Calculated properties

We ran DFT-r2SCAN on LiTa6Nb12C15S6 (No. 162) and found that its E_f is -0.82 eV atom⁻¹.
We ran DFT-r2SCAN on Ca2DyNbO6 (calcium dysprosium niobium oxide) (No. 7) and found that its E_f is -3.40 eV atom⁻¹.